First-principles data

- Ti10Mn8FeRu (I4/mmm): PBEsol energy of mixing from Ti5Mn4Fe and Ti5Mn4Ru in the P4/mmm structure 1.606 meV/atom, Poisson's ratio (Hill average) 0.306, longitudinal speed of sound in a polycrystal 6.080 km/s, transverse speed of sound in a polycrystal 3.214 km/s, elastic Debye temperature 456.2 K